## monoclinic Mg3HfMn2N6 (C2/m)
DFT (PBEsol) results
remark: not the ground state
shear modulus (Hill average): 148.6 GPa
Young's modulus (Hill average): 359.8 GPa
highest zone-centre vibration of the computed cell: 710.3 cm⁻¹
largest spin moment on one atom: 2.719 μB
Poisson's ratio (Hill average): 0.211
longitudinal speed of sound in a polycrystal: 7.982 km/s

## monoclinic Y2IrNi (P21/m)
PET-OMat-S (machine-learned potential) results
shear modulus (Hill average): 30.82 GPa
Young's modulus (Hill average): 83.00 GPa
Poisson's ratio (Hill average): 0.346
longitudinal speed of sound in a polycrystal: 3.933 km/s
transverse speed of sound in a polycrystal: 1.907 km/s
elastic Debye temperature: 231.3 K

## Ti2Co3NiGe4 (C222)
PET-OMat-S (machine-learned potential) results
shear modulus (Hill average): 47.39 GPa
Young's modulus (Hill average): 128.5 GPa
highest zone-centre vibration of the computed cell: 354.8 cm⁻¹
Poisson's ratio (Hill average): 0.355
longitudinal speed of sound in a polycrystal: 5.367 km/s
transverse speed of sound in a polycrystal: 2.541 km/s

## Hf4O (Fdd2)
MACE-MPA-0 (machine-learned potential) results
shear modulus (Hill average): 55.05 GPa
Young's modulus (Hill average): 147.6 GPa
Poisson's ratio (Hill average): 0.341
longitudinal speed of sound in a polycrystal: 4.161 km/s
transverse speed of sound in a polycrystal: 2.045 km/s
elastic Debye temperature: 258.9 K

## monoclinic Ba3Hf2ZrP6 (C2/m)
PET-OMat-S (machine-learned potential) results
shear modulus (Hill average): 44.26 GPa
Young's modulus (Hill average): 110.5 GPa
highest zone-centre vibration of the computed cell: 310.6 cm⁻¹
energy of mixing from BaZrP2 and BaHfP2 in the R-3m structure: 0.196 meV/atom
Poisson's ratio (Hill average): 0.248
longitudinal speed of sound in a polycrystal: 4.763 km/s

## tetragonal Co3Ga2 (P4/mmm)
PET-OMat-S (machine-learned potential) results
shear modulus (Hill average): 60.53 GPa
Young's modulus (Hill average): 162.5 GPa
elastic constant C11: 212.4 GPa
elastic constant C12: 141.8 GPa
elastic constant C13: 160.9 GPa
elastic constant C33: 197.0 GPa

## triclinic Mg2CdHgTe3Se (P1)
PET-OMAD-S (machine-learned potential) results
shear modulus (Hill average): 10.69 GPa
Young's modulus (Hill average): 29.34 GPa
highest zone-centre vibration of the computed cell: 270.5 cm⁻¹
energy of mixing from Mg2CdHgTe4 and Mg2CdHgSe4 in the I-4 structure: 5.799 meV/atom
Poisson's ratio (Hill average): 0.372
longitudinal speed of sound in a polycrystal: 3.143 km/s

## HfTi2Ru2NiGa2Al (Amm2)
PET-OMat-S (machine-learned potential) results
shear modulus (Hill average): 53.09 GPa
Young's modulus (Hill average): 142.3 GPa
highest zone-centre vibration of the computed cell: 330.2 cm⁻¹
energy of mixing from Ti3Ru2NiGa2Al and Hf3Ru2NiGa2Al in the Amm2 structure: 11.54 meV/atom
Poisson's ratio (Hill average): 0.341
longitudinal speed of sound in a polycrystal: 5.115 km/s

## orthorhombic BaGeAsP (I212121)
SOGGA11 results
shear modulus (Hill average): 19.67 GPa
Young's modulus (Hill average): 50.82 GPa
highest zone-centre vibration of the computed cell: 356.6 cm⁻¹
Poisson's ratio (Hill average): 0.292
longitudinal speed of sound in a polycrystal: 3.708 km/s
transverse speed of sound in a polycrystal: 2.010 km/s

## hexagonal Cu11Al (P-62m)
EAM (force field) results
shear modulus (Hill average): 45.11 GPa
Young's modulus (Hill average): 122.0 GPa
elastic constant C11: 205.5 GPa
elastic constant C12: 127.3 GPa
elastic constant C13: 87.75 GPa
elastic constant C33: 221.8 GPa

## hexagonal Hf3Zr3FeBi2 (P-62m)
PET-OMat-S (machine-learned potential) results
shear modulus (Hill average): 50.49 GPa
Young's modulus (Hill average): 129.9 GPa
elastic constant C11: 160.8 GPa
elastic constant C12: 76.64 GPa
elastic constant C13: 70.75 GPa
elastic constant C33: 155.6 GPa

## tetragonal ordered Ba0.5Sr0.5Po (P4/mmm)
r2SCAN meta-GGA results
shear modulus (Hill average): 17.68 GPa
Young's modulus (Hill average): 44.18 GPa
energy of mixing from BaPo and SrPo in the Fm-3m structure: 20.42 meV/atom
Poisson's ratio (Hill average): 0.249
longitudinal speed of sound in a polycrystal: 2.942 km/s
transverse speed of sound in a polycrystal: 1.700 km/s